YAlCO (P63mc), (11-20) surface, 6.9 Å film; N12-SX; calculated smallest direct gap 2.307 eV